Computed values

formula  symmetry  system  functional  result
orthorhombic AgGaTeSe  I2₁2₁2₁  interstitial F  the study of a defect (r²SCAN+rVV10, against HSE06's band edges)  defect formation energy (DFE) with E_F at the center of the band gap, under defect-favoring growth conditions 1.06 eV; interstitial formation energy at mid-gap (elemental reference) -2.50 eV
4H-SiC  P63mc  P on Si's site  the study of a defect (r²SCAN, against HSE06's band edges)  defect formation energy (DFE) with E_F at the center of the band gap, under defect-favoring growth conditions 0.18 eV
2H-WS2  P63/mmc  Ru on W's site  the study of a defect (r²SCAN+rVV10, against HSE06's band edges)  defect formation energy (DFE) with E_F at the center of the band gap, under defect-favoring growth conditions 2.37 eV